Computed values

formula  symmetry  system  theory  remark  binding energy for single-O insertion [eV]
orthorhombic Ta4BTe8  Pbam  oxygen interstitial  r²SCAN+rVV10  with the framework broken  2.34